Compound; Space group; System; Theory; Remark; Result
FeRuPt2; P4/mmm; -; HSE06; -; net spin moment 1.18 Bohr magnetons per atom
SnPb3C2Ge2; Pmm2; -0.8% biaxial strain parallel to (001); optB88-vdW; -; electronic DOS in a window of about ±0.2 eV centered on the Fermi energy 0.283 states/eV per atom
BaCaB2O5; C2; -; r²SCAN; -; ⟨dNN⟩ (Ca site, 4-fold coordination) 2.258 angstrom
TiV2C; Cmcm; -; PET-OMat-S (machine-learned potential); -; "VRH shear modulus G 102.1 GPa; Hill-averaged Young's modulus 264.2 GPa; polycrystalline Poisson's ratio ν (Hill average) 0.294; aggregate compressional wave velocity VP 7.778 km s⁻¹; shear sound speed (polycrystalline) 4.204 km s⁻¹; θD from elastic constants 616.7 K"
InAlP2; P-4m2; -; HISS+SOC; -; mean atomic volume 22.6 Å^3/atom
Sr4ZrPb3O12; P-1; -; PBEsol; -; mean atomic volume 14.4 Å^3/atom
AuAg; Pmmn; -; r2SCAN-L; doubtful; average Fermi velocity 10.89 10⁵ m/s
Nb2W3Al; R-3m; -; AM05+SOC; -; computed band gap Eg 0.00 eV
infinite-layer LaNiO2; -; -1.6% biaxial strain parallel to (001); PET-OMat-S (machine-learned potential); -; mean atomic volume 13.1 Å^3/atom
TaNiGe; P63mc; -; r²SCAN; -; ρλ product along [001] 9.085 10⁻¹⁶ Ω m²
CaCd3Zn; I4mm; -; PBEsol; -; mean atomic volume 22.7 Å^3/atom
Cu3Au-type MnPt3; -; -0.8% biaxial strain parallel to (110); r2SCAN+rVV10; -; computed band gap Eg 0.00 eV
YScIn2N4; P2/m; -; PET-OMAD-S (machine-learned potential); without LO-TO splitting; ω_max(Γ) 591 cm-1
Ga3In2As4Sb; Cm; -; HSE03; -; computed minimum direct band gap 0.447 eV
MgIn3; I4/mmm; with the lattice vectors of TiIn3; PBEsol; without LO-TO splitting; ω_max(Γ) 231 cm-1
WVTe4; R3m; -; HSEsol; -; net spin moment 0.17 Bohr magnetons per atom
LiC2HO2; P-1; -1.5% uniaxial strain along [100]; r²SCAN; -; "wavenumber of the lowest-lying optical phonon at the Brillouin zone centre (negative if imaginary) 106.9 cm-1; average high-frequency dielectric constant 2.675; mean long-wavelength refractive index 1.636"
CdSn3; I4/mmm; on the lattice of InSn3; PBEsol; -; "free-carrier plasma energy averaged over all directions 8.704 eV; in-plane Drude plasma frequency 8.346 eV; c-axis Drude plasma frequency 9.378 eV; directionally averaged resistivity–mean free path product 8.178 10⁻¹⁶ Ω m²; basal-plane ρλ 8.801 10⁻¹⁶ Ω m²; ρλ product along [001] 7.165 10⁻¹⁶ Ω m²"
Zr4CuGa; I422; -; PET-OMat-S (machine-learned potential); -; mean atomic volume 19.8 Å^3/atom
ScPd2Si2; I4/mmm; -; r²SCAN; -; electronic DOS in a window of about ±0.2 eV centered on the Fermi energy 0.520 states/eV per atom
K2MgGeO4; I-4; -; PBEsol; -; θD from elastic constants 371.8 K
MgCd2Sb2; P-3m1; -; HSE06; doubtful: it includes the strain energy of another functional's geometry; E_f -0.19 eV/atom
Y3Ni2O6; I4/mmm; -; PBEsol+SOC; -; electronic DOS in a window of about ±0.4 eV centered on the Fermi energy 0.319 states/eV per atom
TiZrGe; I4/mmm; -; vdW-DF-C09; -; electronic DOS in a window of about ±0.2 eV centered on the Fermi energy 0.663 states/eV per atom